D019 Fe3Sn [P63/mmc], Sn-site Zn (ZnSn), 25% Zn-doped
functional: LAK
average DOS within approximately ±0.4 eV of the Fermi level: 0.508 states/eV per atom
near-EF spin polarization: -39.38 %
total spin moment per cell: 32.06 Bohr magnetons
maximum spin magnetic moment on a single atom: 2.817 Bohr magnetons